First-principles data

- F⁺ fragment ion production via e⁻ + RuF(CO) → Ru(CO) + F⁺ + 2e⁻ in the gas phase: r²SCAN-D4//ωB97X-D3(BJ) (remark: not checked against measurements) thermochemical threshold energy at 0 K 21.94 eV
- zincblende Si$_{0.5}$Ge$_{0.5}$, S incorporated on the Si sublattice, an ordered alloy, charge +2, Td symmetry, atom: the defect's S, with 4 Ge as neighbours: HSE06 at r²SCAN's lattice single-atom (Einstein) wavenumber (stiffest axis, with all other atoms held, 64-site cell, one k-point) 238 cm-1
- wurtzite AlN, vacant N site, total magnetization (μB): 1 for q = +2, 0 for q = +1: DFT (r2SCAN) (remark: such energies were too low in their lab check) vertical emission energy if radiative (electron capture at charge +2) 3.30 eV, vertical photoionization energy (hole release from charge +2) 1.61 eV
- monoclinic HfO2 (P21/c), Tc on Hf's site, net spin 0 μB at charge -3 and 1 μB at charge -4, in a metastable form at charge -3: DD-r²SCAN + one-dimensional multiphonon theory with HSE06 coupling (remark: one charge is never the lowest (negative U); a lower electronic state was found; the repulsion is overstated; such values missed their lab check badly, and real capture can be far faster) direct multiphonon capture cross-section at 300 K (electron capture at charge -3) 2.9e-24 cm²
- amorphous InGaZnO4, O atom (bonded to 1 In and 2 Ga; 3.99 Å from the defect) at interstitial H (charge -1; as H on metal; nearest metals Zn at 1.6 Å, In at 2.1 Å, Zn at 2.8 Å, In at 3.0 Å and Ga at 3.3 Å): DFT (r2SCAN) (remark: such values missed their lab check; a learned potential made the glass; usually not the lowest form at this charge) quadrupole coupling C_Q of ¹⁷O 5.01 MHz, field-gradient asymmetry η 0.65
- removal of one neutral hydrogen atom from SiHCl⁺ in vacuum to leave SiCl⁺: ωB97M-V//ωB97X-D3(BJ) (remark: not checked against measurements) dissociation energy at 0 K 1.13 eV
- dissociative electron ionisation of an isolated WCl(NH$_2$) molecule into WCl⁺, neutral NH$_2$ and 2 outgoing electrons: ωB97M-V//ωB97X-D3(BJ) (remark: not checked against measurements; a ground state's spin is unsure) thermochemical threshold energy at 0 K 12.10 eV
- non-crystalline SiO$_2$ with 4.1 surface OH groups per square nanometer, reaction OH* + iPrOH → OiPr* + H2O (iPrOH = isopropanol), 1.45 nm² periodic slab model: r²SCAN+rVV10 (remark: not checked against measurements; one patch of a glass that a learned potential made; the gaseous product is hardly bound there; the slab has a lower form) reaction energy (from the separated reactants to the adsorbed products) -0.19 eV
- bare W(110), reaction Si(nBu)(OH)3 → C4H11O3Si* + H* (by C-H scission; Si(nBu)(OH)3 = butyltrihydroxysilane), 1.13 nm² cell: r²SCAN+rVV10 (remark: this method missed its lab check on barriers; crowded by its periodic images; the adsorbed molecule has a nearly broken bond) activation barrier (from the adsorbed state) 0.84 eV
- rutile TiO2, (100) film strained 25% of the way to the lattice of RuO2, space group Pnnm: r²SCAN+rVV10 (remark: not checked against measurements; its symmetry isn't settled) share of O in the valence band edge 0.98, share of Ti in the conduction band edge 0.97
- bare Cu(111), reaction Mo(cht)(CO)3 → Mo(cht)(CO)2* + CO* (Mo(cht)(CO)3 = tricarbonyl(cycloheptatriene)molybdenum), 0.88 nm² cell, gas at 10 Pa: transition-state theory on rev-vdW-DF2//r²SCAN+rVV10 (remark: this method missed its lab check on sticking probabilities; a higher saddle may lie on the way; the adsorbed molecule has a nearly broken bond; the product can fall back, so it assumes a further step that takes 1 s) log10 of the net rate per site in s⁻¹, ignoring competing reactions (150 °C) 1.6, log10 of the net rate per site in s⁻¹, ignoring competing reactions (250 °C) -1.5, log10 of the net rate per site in s⁻¹, ignoring competing reactions (350 °C) -3.5, log10 of the net rate per site in s⁻¹, ignoring competing reactions (450 °C) -5.0
- the gas-phase dissociative electron attachment e⁻ + GaMeCl2 → GaMeCl + Cl⁻: PBE0-D3(BJ)//ωB97X-D3(BJ) (remark: not checked against measurements) thermochemical threshold energy at 0 K 0.80 eV
- Ir (Fm-3m), stretched along [100] with all other stress components relaxed to a constant 2 GPa hydrostatic tension, stress and strain in excess of their hydrostatic values: DFT (r2SCAN) (remark: not checked against measurements; in r2SCAN an instability sets in before the peak) ideal tensile strength (first peak of the true stress) 50.1 GPa, engineering tensile strain at the peak stress 22.5 %
- the gas-phase dissociation ScH(NHMe)2 → Sc(NHMe)2 + H: CCSD(T)//ωB97X-D3(BJ) (remark: not checked against measurements) bond dissociation energy at 0 K 3.19 eV
- silicon (110) surface, fully hydrogen-terminated with one H per top Si atom, after adsorbing 3.2 H per nm², removal of one surface atom as SiH2(g), in-plane supercell area: 1.25 nm2: RPBE//r²SCAN+rVV10 (remark: not checked against measurements; a rebuilt layer, which a real surface needn't reach; an upper bound) removal energy (at the easiest site found, with any ligands taken from the surface) 2.38 eV
- gas-phase reaction NbCl4Br → NbCl4 + Br: ωB97M(2)//PBE0-D3(BJ) (remark: not checked against measurements) bond dissociation enthalpy at 298 K 219.4 kJ/mol
- wurtzite GaN (P63mc), B on Ga's site next to a vacancy of N, in its lowest form at each charge: DFT (r2SCAN) (remark: not checked against measurements) lowest principal value of the elastic dipole (positive if it expands the crystal) (charge +1, Fermi level at the valence band top) -19.8 eV, middle principal value of the elastic dipole (positive if it expands the crystal) (charge +1, Fermi level at the valence band top) -19.8 eV, highest principal value of the elastic dipole (positive if it expands the crystal) (charge +1, Fermi level at the valence band top) -3.3 eV
- tetragonal (P42/nmc) HfO2 with Sn on 18.8% of the cation sites, stress-free, one quasi-random Hf26Sn6O64 cell: r²SCAN+rVV10 (remark: the tetragonal cell is distorted, and is tetragonal only on average) density 9.853 g/cm³, effective polar phonon frequency 173 cm-1
- hydroxylated m-ZrO$_2$(-111) with 4.5 bridging OH/nm², reaction BuSH → SBu* + H* (by S-H scission; BuSH = butanethiol), 1.33 nm² periodic slab model: ωB97M-V//r²SCAN+rVV10 (remark: r2SCAN+rVV10 missed its lab check on barriers) transition-state energy (relative to the separated reactants) -0.86 eV
- Zn(NCS)(H$_2$O)$_5$⁺ (aq), octahedral, singlet, ligand bound by 1 N; ligand, in any protonation state: thiocyanate: ωB97M-V/SMD//B3LYP-D4 with 12 explicit outer waters total intrinsic atomic orbital charge on the outer waters 0.40 e
- an isolated pair of neutral Rb and Ir atoms, lowest electronic state found, spin-unrestricted: scalar-relativistic ωB97M-V (remark: unlike r2SCAN's) net number of unpaired spins (2 Å apart) 0.00
- addition reaction WOCl$_4$ + BCl$_3$ → W(BCl$_2$O)Cl$_5$ in the gas phase: PBE0-D3(BJ)//ωB97X-D3(BJ) (remark: not checked against measurements) reaction enthalpy at 298 K -27.6 kJ/mol
- WC-type TaN, Ag incorporated on the Ta sublattice: DFT (r2SCAN) (remark: not checked against measurements) lowest principal value of the elastic dipole (positive if it expands the crystal) -2.2 eV, middle principal value of the elastic dipole (positive if it expands the crystal) 8.8 eV, highest principal value of the elastic dipole (positive if it expands the crystal) 8.8 eV
- lanthanum-doped wurtzite AlN (8.33% of cation sites), zero pressure, one Al$_{44}$La$_4$N$_{48}$ SQS, single-domain state: r²SCAN+rVV10 (remark: not checked against measurements) elastic constant C11 337 GPa, elastic constant C12 137 GPa, elastic constant C13 109 GPa, elastic constant C33 337 GPa, elastic constant C44 98 GPa